Hf3SnO8 [Immm] by PBEsol -> mean distance from Hf to its 6 nearest neighbours 2.076 Å